Ca2Zn6Ga (P-3m1) | DFT-r2SCAN | width of hyperbolic range 0.00 eV | mean interband ε2 from 800 to 2500 nm 58
silicon carbide (P42/mnm) | r²SCAN shifted to the HSE06 gap | refractive index at 589 nm (across c) 2.56 | refractive index at 589 nm (along c) 2.50 [measured: SiC (6H, P63mc): refractive index 2.65 (at 620 nm, in the basal plane, 293 K); SiC (hexagonal, P63mc): refractive index 2.7337 (at 501.7 nm, along c, 298 K)]
C13H13NO2 (Cc) | r²SCAN+rVV10 | electron mass (at 4° from the normal to the bc plane) 3.8 m_e | electron mass (at 4° from c) 34 m_e
Ti5GaAs2 (I4/mcm) | DFT-r2SCAN | mean Bader basin volume (Ti) 11.9 Å³ | mean Bader basin volume (Ga) 19.8 Å³ | mean Bader basin volume (As) 23.2 Å³
C15H14AuCl2NS2 (C2/c) | r²SCAN+rVV10 | field gradient Vzz (N) -6.23 ×10²¹ V/m² | field gradient's asymmetry (N) 0.05 | quadrupole coupling size (N) 3.08 MHz | highest NQR line (N) 2.35 MHz | field gradient Vzz (S) -19.3 ×10²¹ V/m² | field gradient's asymmetry (S) 0.50
dimanganese nitride (P-31m) | DFT-HSE06 | computed band gap 0.00 eV
Cu3Ni(OH)6Br2 (R-3m) | r²SCAN+U | energy above hull 0.0 meV/atom | density 4.31 g/cm³
BaAuBi2 (Cmcm) | r²SCAN+rVV10 | electrons per atom (filled shells, Bi 6p) 3.8 | band centre from the Fermi level (filled shells, Bi 6p) -2.69 eV
Zr3Pd5 (P4/mmm) | DFT-r2SCAN | nearest neighbours (Zr–Pd) 2.76 Å | nearest neighbours (Pd–Pd) 2.84 Å
Zr5CoSn3 (P63/mcm) | DFT-r2SCAN | sizes of spin moments (with spin-orbit coupling, Co) 1.56 μB | net spin moment (with spin-orbit coupling) 0.70 μB per formula unit
SrAgBeF5 (Cmcm) | DFT-r2SCAN | mean Bader charge (Ag) 0.76 e | mean Bader charge (Sr) 1.75 e | mean Bader charge (Be) 1.78 e | mean Bader charge (F) -0.86 e
Sr6In2O (Fm-3m) | DFT-r2SCAN | bulk modulus 28 GPa
MgHf5 (P-62m) | DFT-r2SCAN | interband ε2 (3 eV) 16 | interband ε2 (5 eV) 6.0
La3Ga4Al2 (C2/m) | DFT-r2SCAN | states at the Fermi level 0.47 per eV per atom
Ti5Au6Al (Immm) | DFT-r2SCAN | net spin moment (with spin-orbit coupling) 4.95 μB per formula unit
CsTmMnCl6 (P312) | r²SCAN+U+rVV10 shifted to the HSE06 gap | refractive index at long wavelengths 1.64 | electronic permittivity 2.70 | refractive index at 589 nm 1.67 | birefringence at long wavelengths 0.004 | birefringence at 589 nm 0.005 | Abbe number 43